Simulation summary

| compound | symmetry | functional | K0 [GPa] |
|---|---|---|---|
| orthorhombic CdNdCsTe3 | #63 | r2SCAN+rVV10 | 21 |
| cubic Cu16Mg6Si7 | #225 | DFT-r2SCAN | 123 |
| RaMnPF | P4/nmm | DFT-r2SCAN | 54 |
| triclinic Ti2Ni3Li5O10 | #2 | r2SCAN+U | 135 |
| rhombohedral ZnRh4Sc3 | #166 | DFT-r2SCAN | 157 |
| monoclinic Ga3NiZr2 | #8 | DFT-r2SCAN | 133 |
| orthorhombic Mo4Gd4O11 | #55 | r2SCAN+U | 132 |
| tetragonal Mn3GeN | #140 | DFT-r2SCAN | 104 |